DFT results

BaPbNb2O6 (space group P4/mmm) by PBEsol → lowest optical-branch frequency at the BZ center (negative for an imaginary mode) -35.79 cm^-1
VTaC2 (space group P-6), at 10 GPa by PET-MAD-S 1.6 (machine-learned potential) → volume 10.5 Å^3/atom
W3MoS7Se (space group P3m1) by r2SCAN+rVV10 (remark: doubtful: it includes the strain energy of another functional's geometry) → ΔHf -0.94 eV/atom
AlTaHfC (space group P6_3mc, #186) by PBE (remark: doubtful) → energy relative to the P-3m1 ordering with 0% unlike pairs -31.12 meV/atom
L12 Pt3Ni (space group Pm-3m) by SevenNet-l3i5 (machine-learned potential) → volume 14.6 Å^3/atom
Mg3CdO4 (space group P3m1, #156) by PBEsol → density ρ 4.002 g cm⁻³, average distance from each atom to its closest neighbor 1.995 angstrom, cell length a 3.336 angstrom, lattice constant c 10.73 angstrom, mean distance between the magnesium site and the 4 closest atoms 1.995 angstrom
LaOs3Si2 (space group P6/mmm) by PET-OMat-S (machine-learned potential) → Hill shear modulus 74.28 GPa, Hill Young's modulus EH 198.6 GPa, C11 277.1 GPa, C12 167.2 GPa, C13 156.6 GPa, C33 309.8 GPa
ScBN2 (space group R-3m) by SevenNet-0 (machine-learned potential) → volume 8.4 Å^3/atom
Au3AgO2 (space group R-3m, #166), biaxially strained by -1.5% in the (0001) plane by revPBE → harmonic average of the effective mass of holes over crystal directions 0.426 mₑ, E(ε) − E(0) 2.444 meV/atom, mean in-plane normal stress in the tension-positive convention -1.358 GPa
PdSe2 (space group P63/mmc) by rev-vdW-DF2 → ΔHf -0.05 eV/atom
TaSe2, sheet, uniaxial strain of +1% in the sheet plane, transverse to the shortest primitive vector by PET-MAD-S 1.6 (machine-learned potential) → lowest optical-branch frequency at the BZ center (negative for an imaginary mode) 124.7 cm^-1
ZrHf2BC2 (space group P3m1, #156), -1% [0001] uniaxial strain by PBEsol → electronic density of states near the Fermi level (within about 0.2 eV) 0.248 states/eV per atom